We ran PBEsol ΔSCF on r²SCAN+rVV10 geometries on an O atom (in C12H14O3Y; bonded to 2 O) of the adsorbed product of the step O-Y(MeCp)2* + O3 → O-Y(MeCp)(MeCpO3)* (earlier: Y(MeCp)3 binds at O-H and loses MeCp as MeCpH) on OH-terminated α-cristobalite SiO₂(101) bearing 4.9 single Si–OH groups per square nanometer (coverage 0.61 per nm²) (remark: not checked against measurements; the product may have lower forms; less sure, as electrons probably drifted into a level that the hole pulls down) and found that its core-level O 1s binding-energy shift (relative to O bonded to 2 O in gaseous O3) is -7.39 eV.

We ran HSE06 ΔSCF on r²SCAN geometries on the (Hᵢ + Sn_Ga) complex in β-Ga₂O₃ in C2/m, No. 12 (charge 0, on the Ga site with 6 O at 1.94 to 2.07 Å, atom: O with 2 Ga at 1.86 Å and 1 Sn at 2.03 Å, 2.0 Å from the defect) (remark: such values missed their lab check) and found that its core-level O 1s binding-energy shift (relative to the same site in the perfect crystal) is 0.40 eV and its core-level O 1s binding-energy shift (relative to the mean over O's sites in the perfect crystal) is 0.53 eV.

When an O atom (bonded to 1 C at 1.13 Å; bonded to the added C; 2.1 Å into the amorphous SiO2 from the interface) at interstitial C (charge 0; 1.0 Å into the amorphous SiO2 from the interface) in a stack of SiO₂ on (11̄00) 4H-SiC is calculated with HSE06 ΔSCF (remark: atoms' shifts narrowly missed their lab check; one small model of the interface; includes a wider rearrangement of the stack; atoms move off their sites), the core-level O 1s binding-energy shift (relative to the mean line inside the amorphous SiO2 without the defect) is 2.19 eV.

When an O atom (neighbours Ga at 1.83 Å (which has 4 O), Ga at 1.92 Å (5 O), In at 2.12 Å (6 O); 3.65 Å from the defect) at an O vacancy (charge 0; the missing O was bonded to 1 In and 2 Ga; nearest metals In at 1.2 Å, Ga at 1.6 Å, Ga at 3.2 Å, Ga at 3.3 Å and Ga at 3.4 Å) in a-In–Ga–Zn–O with cation ratio In:Ga:Zn = 1:4:1 is calculated with r²SCAN ΔSCF (remark: not checked against measurements; a learned potential made the glass; includes a lasting rearrangement of the glass), the core-level O 1s binding-energy shift (relative to its element's mean in the defect-free film) is 0.14 eV.